transfer of the cyclic ligand from Mo(cyclo[CCHCHCHCH])* to the Si-terminated Mo$_{5}$Si$_{3}$(110) surface, leaving a bare Mo adatom by harmonic transition-state theory on RPBE//rev-vdW-DF2 (remark: a much lower path may exist; DFT didn't follow the whole path) => decadic logarithm of the forward rate coefficient in s⁻¹ at 200 °C -16.2, decadic logarithm of the forward rate coefficient in s⁻¹ at 300 °C -11.1, decadic logarithm of the forward rate coefficient in s⁻¹ at 400 °C -7.5, log10 of the reverse rate constant in s⁻¹ at 300 °C, per site at unit coverages 1.4